| crystal | symmetry | method | DOS at E_F [per eV per atom] |
|---|---|---|---|
| BaNiP | P21/c | DFT-r2SCAN | 0.029 |
| tetragonal Rh2MnSi | P4/mmm | DFT-r2SCAN | 0.34 |
| cubic PdAg2Au | F-43m | DFT-r2SCAN | 0.26 |
| tetragonal ThIrIn5 | P4/mmm | DFT-r2SCAN | 0.53 |
| orthorhombic AgAu2Sn2 | Immm | DFT-r2SCAN | 0.38 |
| orthorhombic Sr2ZnSbS5 | Cmc2_1 | DFT-r2SCAN | 0.36 |
| orthorhombic Ti3CuGa2 | Cmmm | DFT-r2SCAN | 0.44 |
| tetragonal FeCoIr2Be2Si2 | P-4m2 | DFT-r2SCAN | 0.17 |
| rhombohedral LaPd2Au | R-3m | DFT-r2SCAN | 0.39 |
| orthorhombic Y3Mg2C | Cmmm | DFT-r2SCAN | 0.63 |
| tetragonal NiAu4Zn2 | I4/mmm | DFT-r2SCAN | 0.22 |
| tetragonal TaV2W2Si10 | I4/mmm | DFT-r2SCAN | 0.25 |